Computed values

According to r2SCAN ΔSCF on r2SCAN+rVV10 geometries, an O atom (in C13H17HfO; bonded to C and Hf; accepting an H bond from O) of the adsorbed product of the step O-H* + Hf(MeCp)2Me(OMe) → O-Hf(MeCp)2(OMe)* + CH4 on hydroxyl-terminated α-Al$_{2}$O$_{3}$(0001) at a bridging OH coverage of 15.3 nm⁻² (coverage 0.73 per nm²) (remark: its lab check passed, but had no case like this; the product may have lower forms) has a core-level O 1s binding energy (from the vacuum level of the adsorbate-free surface, calibrated to one measured line) of 535.32 eV, a core-level O 1s binding-energy shift (relative to the substrate's own line) of 1.08 eV, an initial-state part of the O 1s shift (relative to the substrate's own line) of 1.11 eV and a final-state (screening) part of the O 1s shift (relative to the substrate's own line) of -0.03 eV. According to PBEsol ΔSCF on r2SCAN+rVV10 geometries, a surface O atom (bonded to H and Si, and to In of the adsorbate; donating an H bond to O; 0.1 Å below the adsorbate-free surface's top heavy atom) beside intact adsorbed InCl3 on (101)-oriented α-cristobalite SiO$_{2}$ with a single-silanol surface concentration of 4.9 × 10¹⁴ cm⁻² (coverage 0.61 per nm²) (remark: its lab check passed, but had no case like this) has a core-level O 1s binding energy (from the vacuum level of the adsorbate-free surface, calibrated to one measured line) of 539.31 eV and a core-level O 1s binding-energy shift (relative to the substrate's own line) of 1.37 eV.